DFT results

Formula & Symmetry & Method & Total magnetic moment per atom [μ_B/atom] \\
\hline
SrAg4Si2 & Cmmm, no. 65 & r²SCAN & 0.00 \\
Fe2Pt5 & C2/c, no. 15 & r²SCAN & 1.21 \\
Pb2IClF2 & P4/nmm, no. 129 & r2SCAN+rVV10 & 0.00 \\
1T-zirconium diselenide & - & r2SCAN+D4 & 0.00 \\